compound & system & method & remark & result \\
\hline
clean Si-Co-Si trilayer-terminated CoSi$_{2}$(111) & C atom (bonded to H and 2 C, and to Si and Co of the surface) of intact adsorbed NiCp2, surface concentration Γ = 0.91 nm⁻² & RPBE ΔSCF on r2SCAN+rVV10 geometries & its lab check passed, but had no case like this; partly dissociated, with a bond stretched by over 18% & C 1s binding energy (referenced to the Fermi level, calibrated to one measured line) 284.44 eV \\
baddeleyite (ZrO$_{2}$) & manganese interstitial, in the lowest-lying minimum on its diffusion path & PBEsol & a rival form or path lies close; the supercell may bias an open shell's anisotropy; not checked against measurements & min eig(P$_{ij}$), elastic dipole tensor, q = +2, E$_{F}$ − E$_{VBM}$ = 0 (positive for expansion) 2.5 eV; intermediate principal component of the defect elastic dipole in charge state +2, Fermi energy at the valence-band maximum, positive for a defect that expands the host 7.3 eV; elastic dipole tensor, max. principal value (q = +2, E$_{F}$ at VBM, > 0 for expansion) 12.7 eV \\
ZrSiO$_{4}$ in the amorphous state & one Ar atom, guest stationary in the most stable position of one cell, its centre 2.42 Å from the nearest atom of the empty glass, nearest guest–host pair Ar–O at 2.74 Å & r2SCAN+rVV10 & a learned potential made the glass & highest harmonic eigenfrequency of the guest with the glass immobilised 200 cm^-1; 2nd highest harmonic frequency of the guest (host atoms fixed) 120 cm^-1; 3rd highest harmonic eigenfrequency of the guest with the glass immobilised 90 cm^-1 \\
a-InGaZnO (In:Ga:Zn = 2:1:3) & O atom (of a hydroxyl; neighbours Zn at 1.93 Å (which has 5 O), In at 2.10 Å (6 O); H at 0.973 Å; 0.97 Å from the defect) at interstitial H (charge +1; as a hydroxyl; nearest metals Zn at 2.6 Å, Ga at 2.8 Å, In at 2.8 Å, In at 2.8 Å and Ga at 2.9 Å) & r2SCAN ΔSCF & a learned potential made the glass; includes a lasting rearrangement of the glass; without the cell's charged background, about 0.2 eV higher per unit of positive charge & O 1s chemical shift in binding energy, referenced to the average of all O sites in the defect-free film 0.53 eV \\